{"compound": "V4La3CaO12", "space_group": "P-42m", "method": "r²SCAN", "density [g/cm³]": 6.06, "energy above competing phases [meV/atom]": 7, "cohesive energy [eV/atom]": 6.55, "states at Fermi level [per eV per atom]": 0.27}
{"compound": "CuNaAs2O6", "space_group": "R3", "method": "r²SCAN", "volume [Å³/atom]": 11.4}